DFT results

r²SCAN run on trivalent silicon defect bonded to three oxygen atoms near the SiO2/Si(001) interface in model 3, 3.6 Å into the amorphous SiO2 from interface 2, total charge 0, reaction: Si-H + NH3 → Si-NH2 + H2 (remark: one path at one site in one model; the products have a lower arrangement; not checked against measurements) finished: energy of the final state with respect to the neutral passivated site alone and a free NH3 molecule = -0.29 eV
r2SCAN+rVV10 run on threefold-coordinated Si atom bonded to two Si and one O, close to the HfO2/Si(001) interface, 0.4 Å into the Si from interface 1, the upper (001) face of Si against HfO2, total charge 0, reaction: Si-H + NH3 → Si-NH2 + H2 (remark: one path at one site in one model; the products have a lower arrangement; not checked against measurements) finished: energy of the final state with respect to the neutral passivated site alone and a free NH3 molecule = -0.18 eV